| Formula | Space group | Case | Functional | Remark | Result |
|---|---|---|---|---|---|
| L12 AuCu$_3$ | Pm-3m | Ca$_{\mathrm{Au}}$, 1 of 8 replaced | r²SCAN | - | mean density of states in a window of roughly ±0.4 eV centred on E$_F$ 0.296 states/eV per atom |
| W$_6$Ni$_7$(10-11) | R-3m | 8.0 Å thin film | vdW-DF3-opt1 | doubtful: it includes the strain energy of another functional's geometry | surface formation energy 3.30 J/m2 |
| InGa2TeSe2 | Cm | sheet, 1 layer | r2SCAN+D3(BJ) | - | mean nearest-neighbour (NN) spacing 2.530 Å; thickness between the outermost atoms 5.320 Å; unit cell dimension a 3.943 Å; unit-cell parameter b 20.46 Å |
| FeNb2S6 | - | P substituting for S (site 1 of 3) in a sheet, 1 in 18 | r2SCAN+rVV10 | doubtful: the cell's symmetry or starting geometry may have kept it from a lower structure | mean density of states in a window of roughly ±0.4 eV centred on E$_F$ 0.242 states/eV per atom; spin polarization around the Fermi energy -32.86 %; cell spin magnetic moment 6.927 μ_B; largest single-site spin moment (m$_{max}$) 2.640 μ_B |
| LiTaCoGa | F-43m | - | WC | doubtful: it includes the strain energy of another functional's geometry | enthalpy of formation -0.32 eV per atom |
| CsCo$_2$P$_2$(100) | I4/mmm | 5.5 Å thin film | r²SCAN | - | mean nearest-neighbour (NN) spacing 2.420 Å; slab thickness d between the centres of the outermost atoms 4.447 Å; minimum interatomic distance 2.099 Å |
| Gd$_2$Ge$_2$O$_7$ | C2/m | neutral Vac$_{\mathrm{Ge}}$, cell size N$_{atoms}$ = 33 | HSE | - | calculated ε(lowest unoccupied) − ε(highest occupied) 2.727 eV; cell spin magnetic moment 46 μ_B; largest single-site spin moment (m$_{max}$) 6.919 μ_B |
| UIrGa$_5$ | P4/mmm | neutral Vac$_{\mathrm{Ir}}$, 28-atom host supercell, chemical potentials taken from the elemental phases | TM | doubtful: it includes the strain energy of another functional's geometry | formation energy E$_f$ 2.83 eV |